DFT results

crystal, space group, system, theory, remark, result
L12 FePd3, -, "substitutional silicon impurity at the palladium site, substitution level 1/24", DFT-r2SCAN, doubtful: it includes the strain energy of another functional's geometry, energy of substitution -0.77 eV
PtPdAgGa, #99, "substitutional aluminum impurity at the gallium site, substitution level 1/8", DFT-HSE06, -, DOS within ~0.4 eV of E_F 0.207 states/eV per atom
beta-tungsten monoboride, -, "substitutional aluminum impurity at the boron site, substitution level 1/14", DFT-HSE06, -, DOS within ~0.4 eV of E_F 0.297 states/eV per atom
Ge5Si3, #115, "neutral silicon vacancy (next to 2 Ge and 2 Si), simulation box of 32 atoms", BEEF-vdW, -, calculated energy separation between the highest filled and lowest empty states 0.000 eV
Cr3PtAu4, Cmmm, -, PET-OMat-S (machine-learned potential), not the ground state, ΔH_f 0.09 eV/atom
MgZr2Pt2, #127, "neutral platinum on the zirconium site, simulation box of 30 atoms", OFR2, -, DOS within ~0.4 eV of E_F 0.665 states/eV per atom
GdBiO4, P21/c, "(001) surface, 11.6 Å film", BEEF-vdW, doubtful: it includes the strain energy of another functional's geometry, surface energy per unit area 1.06 J/m^2
Rb2NaRhBr6, -, "(10-10) film, thickness t ≈ 13 Å (ordered-cell indices)", DFT-PBEsol, -, ionisation energy 5.20 eV